First-principles data

Ti2NbRu6Al3 intermetallic in P-3m1, (10-10)-oriented surface, 11.1 Å slab
functional: rev-vdW-DF2
N(E) within ~0.2 eV of EF: 0.459 states/eV per atom

HfGe in Fm-3m, (001) surface, 5.4 Å film
functional: optB88-vdW
N(E) within ~0.2 eV of EF: 0.365 states/eV per atom

MnCu3Al6 intermetallic in P3m1, (11-20)-oriented surface, 8.2 Å slab
functional: GGA-PBEsol
N(E) within ~0.2 eV of EF: 0.463 states/eV per atom
highest spin magnetic moment among all atomic sites: 3.009 μ_B

Ti5Cr in Cmmm, (100) surface, 4.5 Å film
functional: GGA-PBEsol
N(E) within ~0.2 eV of EF: 1.650 states/eV per atom

(11-20) CrMo3C2N2 surface in P3m1, 5.6 Å slab
functional: r²SCAN+rVV10
N(E) within ~0.2 eV of EF: 0.470 states/eV per atom
spin polarisation near the Fermi level: 9.63 %
highest spin magnetic moment among all atomic sites: 1.965 μ_B

YRu2GeSi in I4mm
functional: LDA
N(E) within ~0.2 eV of EF: 0.522 states/eV per atom

(11-20) TiV3C2P2 surface in P3m1, 6.1 Å slab
functional: HSE
N(E) within ~0.2 eV of EF: 0.344 states/eV per atom

AgAl4 in I4/mmm, (101) surface, 5.7 Å film
functional: GGA-PBEsol
remark: doubtful
N(E) within ~0.2 eV of EF: 0.313 states/eV per atom

yttrium palladium gallium germanide (Y3Pd2Ga3Ge) in P-62m
functional: SCAN+rVV10
N(E) within ~0.2 eV of EF: 0.321 states/eV per atom

FeCo2Ni intermetallic in R3m, (11-20)-oriented surface, 6.2 Å slab
functional: BLYP
N(E) within ~0.2 eV of EF: 1.131 states/eV per atom
spin polarisation near the Fermi level: -71.03 %
highest spin magnetic moment among all atomic sites: 3.012 μ_B

Pd5Au in C2/m, (100) surface, 11.3 Å film
functional: HSE12
N(E) within ~0.2 eV of EF: 0.925 states/eV per atom

La2Au6Al intermetallic in P-3m1, (11-20)-oriented surface, 9.4 Å slab
functional: r²SCAN+SOC
N(E) within ~0.2 eV of EF: 0.428 states/eV per atom

barium iridium arsenide (BaIrAs2) in Cmcm, (001)-oriented surface, 6.8 Å slab
functional: HSEsol
N(E) within ~0.2 eV of EF: 0.609 states/eV per atom

samarium platinum germanide (SmPt2Ge2) in P4/nmm, (100)-oriented surface, 4.3 Å slab
functional: PBEsol+SOC
N(E) within ~0.2 eV of EF: 2.384 states/eV per atom
highest spin magnetic moment among all atomic sites: 5.433 μ_B
maximum absolute m_orb over all atomic sites: 2.022 μ_B

Ti2Ga intermetallic in Cmcm, (001)-oriented surface, 9.1 Å slab
functional: mBEEF
N(E) within ~0.2 eV of EF: 1.357 states/eV per atom

FeCo5 intermetallic in P4/mmm, (110)-oriented surface, 10.4 Å slab
functional: HSE
remark: doubtful: the run may have ended in a false, metastable or unconverged electronic or spin state
N(E) within ~0.2 eV of EF: 0.273 states/eV per atom
spin polarisation near the Fermi level: -31.67 %

Ta6Ni7 intermetallic in R-3m, (10-11)-oriented surface, 12.3 Å slab
functional: HISS
N(E) within ~0.2 eV of EF: 0.642 states/eV per atom

BaCa3Pd intermetallic, (10-10) film, ≈14-Å-thick layer with the outermost Ba substituted by Eu, indices in the ordered crystal's lattice basis
functional: HISS
N(E) within ~0.2 eV of EF: 0.648 states/eV per atom
spin polarisation near the Fermi level: 12.44 %
highest spin magnetic moment among all atomic sites: 7.203 μ_B

yttrium copper arsenide (YCu4As2) in P4_2/mnm, (001)-oriented surface, 9.7 Å slab
functional: GGA-PBEsol
N(E) within ~0.2 eV of EF: 0.366 states/eV per atom

Zr2TiTe6 in C2/m, sheet, 1 layer
functional: HSE06+D3(BJ)
N(E) within ~0.2 eV of EF: 0.229 states/eV per atom

ScCuIn intermetallic in P6_3/mmc, (11-20)-oriented surface, 4.5 Å slab
functional: GGA-PBEsol
N(E) within ~0.2 eV of EF: 1.242 states/eV per atom

Mg4IrPtIn2 in P-6m2, (11-20) surface, 11.5 Å film
functional: LDA
N(E) within ~0.2 eV of EF: 0.554 states/eV per atom

Sc5AuCu4 intermetallic in P4/mmm, (101)-oriented surface, 12.7 Å slab
functional: r²SCAN
N(E) within ~0.2 eV of EF: 0.693 states/eV per atom

BaSi2 (barium disilicide) in P6/mmm, (10-11)-oriented surface, 17.3 Å slab
functional: r²SCAN
N(E) within ~0.2 eV of EF: 0.338 states/eV per atom

scandium palladium arsenide (ScPd7As2) in I4/mmm
functional: HSE
N(E) within ~0.2 eV of EF: 0.324 states/eV per atom

(100) ScGeSe surface in P4/nmm, 5.5 Å slab
functional: r²SCAN+rVV10
remark: doubtful
N(E) within ~0.2 eV of EF: 0.376 states/eV per atom

ScZr2In3 intermetallic in Cmmm
functional: HSE12+SOC
N(E) within ~0.2 eV of EF: 0.582 states/eV per atom

Ba6Au2Al in Fmmm
functional: r²SCAN+SOC
N(E) within ~0.2 eV of EF: 0.926 states/eV per atom

(100) CrB-type YGe surface, 10.6 Å slab
functional: r²SCAN
N(E) within ~0.2 eV of EF: 0.651 states/eV per atom

Ta4Ru intermetallic in I4/m
functional: r²SCAN+D3(BJ)-ATM
N(E) within ~0.2 eV of EF: 0.587 states/eV per atom

MgScAu2Si2 in P-6m2, (11-20) surface, 4.2 Å film
functional: r²SCAN+SOC
N(E) within ~0.2 eV of EF: 0.611 states/eV per atom

BaIr2Sn2 intermetallic, (010) film, ≈12-Å-thick layer with the outermost Sn substituted by Ge, indices in the ordered crystal's lattice basis
functional: GGA-PBEsol
N(E) within ~0.2 eV of EF: 0.460 states/eV per atom